DFT results

RPBE//rev-vdW-DF2 gives the loss of one H atom from adsorbed CH₃CH to the Mo(111) surface, leaving CH₃C* and H* (remark: not checked against measurements) a reaction energy (each species adsorbed separately) of -0.39 eV.
r²SCAN+rVV10//rev-vdW-DF2 gives the reaction Ru(PhEt)(chd)* → Ru(PhEt)* + chd* on Ru(10-15) (PhEt: ethylbenzene, chd: 1,3-cyclohexadiene) (remark: this method puts whole depositions too far uphill; a bond is so stretched that an adsorbate may be little more than its pieces) a reaction energy (each species adsorbed separately) of -0.93 eV.